DFT results

TaWTiRu (space group F-43m) (with the lattice vectors of TaWMoRu) was studied in DFT (PBE), where its near-Fermi-level density of states (DOS, window half-width ≈ 0.2 eV) equals 0.555 states/eV per atom and its Fermi-surface average of vF equals 4.637 10⁵ m/s.